Computed values

r2SCAN predicts that Ca4Rh3 (I-43d) has a net magnetization of 0.00 μB/atom.
PBEsol predicts that KNi2In9 (P6/mmm) has a compression modulus of 51 GPa.